crystal, symmetry, system, functional, result, expt.
triclinic Cu3NiO4, P-1, -, r2SCAN+U, density 6.45 g cm⁻³; energy relative to competing phases 26 meV per atom, -
rhombohedral Ba8CeSnIr4O24, R-3m, -, r2SCAN meta-GGA, G 56 GPa; modulus of elasticity 143 GPa, -
rhombohedral AlB, R-3m, -, r2SCAN meta-GGA, ΔE_f 0.22 eV atom⁻¹, -
orthorhombic MgReN3, Cmme, -, the RPA on the volume (on r2SCAN's orbitals), RPA atomic volume 18.19 Å³/atom, -
cubic SrMo2O6, Fm-3m, -, r2SCAN meta-GGA, net spin moment 0.00 μ_B/atom, -
orthorhombic SiSe, Pnma, -, optB86b-vdW, ΔE_f -0.12 eV atom⁻¹, -
trigonal Co2In2Si3, P-3m1, -, r2SCAN meta-GGA, ΔE_f -0.27 eV atom⁻¹, -
monoclinic Ag2TiNbS4, Pc, -, r2SCAN+rVV10, net spin moment 0.00 μ_B/atom, -
LiMgNi2Ti8N12, C2/m, "double counting: fixed, bands: pbesol, kelvin: 600", PBEsol+DMFT at 600 K with a fixed double counting, "magnetic-ion character at the poorer band edge in DMFT, set to 0 if gapless or if a wide band determines the gap 0.00 %", -
theta-TaN, P-6m2, -, r2SCAN meta-GGA, density 15.03 g cm⁻³; energy relative to competing phases 22 meV per atom; cohesive energy 7.71 eV atom⁻¹; DOS at the Fermi level 0.03 per eV per atom, "TaN (hexagonal, P-62m): cohesive energy 7.8 eV per atom (atomization enthalpy at 298 K, thermochemical cycle); TaN (ε, hexagonal, P-62m): density 14.3 g/cm³"
monoclinic BaAgTe2, P21/c, -, r2SCAN meta-GGA, average volume per atom 32.5 Å³/atom, -
trigonal AgAl3O5, P-3m1, -, r2SCAN meta-GGA, ΔE_f -2.77 eV atom⁻¹, -
AgCuSF6, P1, -, r2SCAN+rVV10, E(lowest non-FM order) − E(FM) -28 meV per magnetic atom, -
PbSn3Te4, Pm-3m, start: HSE06, G0W0@HSE06 with spin-orbit coupling, G0W0 class margin 0.27 eV, -
FeBe3, Pm-3m, -, r2SCAN meta-GGA, G 114 GPa; modulus of elasticity 275 GPa, -
rhombohedral MgCN2, R-3m, -, diffusion Monte Carlo on cohesion (with LDA's fixed nodes), cohesive energy E_coh from diffusion quantum Monte Carlo 5.39 eV atom⁻¹, -